DFT results

With DFT-LDA, we obtain for the (10-10) surface of lithium-intercalated graphite (LiC6) (3.7 Å thick film) (remark: doubtful: it includes the strain energy of another functional's geometry) a surface energy of 4.02 J/m^2.
Calculations on KCuFCl2 (100) (I4/mcm) (7.0 Å thick film) with DFT-LDA yield an electron work function of 6.83 eV.
With MACE-MPA-0 (machine-learned potential), we obtain for HfRuNiSi2 (I-4m2) (remark: without LO-TO splitting) a highest Γ-point phonon frequency of 476 1/cm.
With SevenNet-l3i5 (machine-learned potential), we obtain for a neutral Mg vacancy (site 6 of 7) in Mg7ZnO8 (Cm) (32-atom cell, from the pure elements) a defect formation energy of 8.02 eV.
With MS0, we obtain for the (100) surface of LiAuS2 (C2/m) (10.1 Å film) an IP of 6.19 eV.
Calculations on N incorporated on the C sublattice in LuB2C (Pbam) (sublattice concentration 1/8) with optB88-vdW yield a mean density of states in a window of roughly ±0.4 eV centred on EF of 0.191 states/eV per atom.
With HSE06 hybrid DFT, we obtain for Pd7GaAs2 (100) (I4/mmm) (3.9 Å thick film) a mean density of states in a window of roughly ±0.2 eV centred on EF of 0.309 states/eV per atom.
With PET-OMat-S (machine-learned potential), we obtain for Ta3Mo5 (Im-3m) an aggregate compressional wave velocity VP of 5.099 km/s, a shear sound speed (polycrystalline) of 2.455 km/s and a θD from the mean sound velocity of 322.2 K.
With vdW-DF-C09, we obtain for Cu incorporated on the Pd sublattice in BaPd2Al3 (P6/mmm) (sublattice concentration 1/12) (remark: doubtful: it includes the strain energy of another functional's geometry) a substitutional energy of 1.10 eV.
With r2SCAN meta-GGA, we obtain for ordered HgSe0.5Te0.5 (110) (Pmn21) (12.0 Å thick film) a mean nearest-neighbor separation of 2.595 Å, a height difference between the highest and lowest nuclei in the film of 11.95 Å and a minimum atomic pair distance r_min of 2.467 Å.
With DFT (PBEsol), we obtain for Ta3Pt (Pm-3n) (remark: doubtful: the average over energy may be far from the value at the Fermi level itself, and can even change the other way) a mean density of states in a window of roughly ±0.4 eV centred on EF of 0.979 states/eV per atom.
Calculations on CoNi2Te2 (010) (Ibam) (10.4 Å thick film) with HISS yield a calculated band gap of 0.00 eV.
With r2SCAN meta-GGA, we obtain for V9Ir (C2/m) a mean density of states in a window of roughly ±0.2 eV centred on EF of 1.115 states/eV per atom.
Calculations on MgAu4CuAl2 (10-10) (R-3m) (6.4 Å thick film) with r2SCAN meta-GGA (remark: doubtful: the cells may differ in a second way, such as a distortion that only some of them made, so their differences needn't come from the stated change) yield a mean density of states in a window of roughly ±0.2 eV centred on EF of 0.291 states/eV per atom.
With DFT (PBEsol), we obtain for the (100) surface of Pb2AuI7 (P-1) (8.6 Å film) an E_vac − E_CBM of 4.92 eV.
Calculations on Nb3B2 (P4/mbm) with DFT (PBEsol) yield a formation enthalpy of -0.71 eV per atom.
With BEEF-vdW, we obtain for Tl5Br4I (I4/mmm) a hole effective mass mh* harmonically averaged over directions of 0.402 m_e.
Calculations on a neutral vacancy on the Sr sublattice in Sr2CaLaIr (P4/mmm) (30-site supercell) with vdW-DF yield a mean density of states in a window of roughly ±0.4 eV centred on EF of 0.867 states/eV per atom.
With mTASK, we obtain for Sn incorporated on the Si sublattice in MgCu2SiSe4 (I-42m) (sublattice concentration 1/4) a calculated widest DOS gap near the Fermi level EF of 1.244 eV and a calculated electronic gap between occupied and empty levels of 1.244 eV.
With SCAN+rVV10, we obtain for CaPtGe (100) (Imm2) (6.5 Å thick film) an electron work function of 3.78 eV.
With r2SCAN meta-GGA, we obtain for a (101) film of CoIn2 (about 8 Å thick, with Ni for the outermost Co) (remark: doubtful: the cells may be in different spin or electronic states, so their differences needn't come from the stated change) a mean density of states in a window of roughly ±0.2 eV centred on EF of 0.682 states/eV per atom.
With r2SCAN meta-GGA, we obtain for La2Rh3ZnP4 (P-4m2) a mean density of states in a window of roughly ±0.4 eV centred on EF of 0.351 states/eV per atom.
With PET-OMat-S (machine-learned potential), we obtain for Co3AgCu3 (R3m) a C44 of 38.58 GPa, a ν_VRH of 0.343, an aggregate compressional wave velocity VP of 4.901 km/s, a shear sound speed (polycrystalline) of 2.394 km/s and a θD from the mean sound velocity of 346.4 K.
With DFT (PBEsol), we obtain for MgPbS2 (11-20) (R-3m) (3.9 Å thick film) a surface energy of 0.32 J/m^2.
Calculations on a sheet of CaS2O6 (R3) (1 layer) with HSE06+D3 yield a calculated lowest direct band-gap energy E_dir of 7.733 eV.
With r2SCAN meta-GGA, we obtain for ordered Fr2KI0.5Cl2.5 (P-3m1) an average electron effective mass of 0.43 m_e.
Calculations on Sr incorporated on the Ba sublattice (6-fold site) in Ba2TiO4 (P21/c) (sublattice concentration 1/8) with optB88-vdW (remark: doubtful: it includes the strain energy of another functional's geometry) yield a substitutional energy of 0.09 eV.
With r2SCAN meta-GGA, we obtain for Rb2SrSn2Se4 (010) (C2/m) (8.4 Å thick film) an IP of 4.26 eV.
With DFT (PBEsol), we obtain for TiTaNi2Si2 (Amm2) a lowest zone-center optical phonon frequency (negative if imaginary) of 111.7 1/cm.
With r2SCAN meta-GGA, we obtain for NbMoGe4 (C2/m) a minimum atomic pair distance r_min of 2.711 Å.
With DFT (PBEsol), we obtain for SrCoGe2O6 (C2/c) a formation enthalpy of -1.81 eV per atom.
With r²SCAN+D3(BJ), we obtain for CsSrBr3 (R-3) a calculated widest DOS gap near the Fermi level EF of 5.185 eV and a calculated electronic gap between occupied and empty levels of 5.185 eV.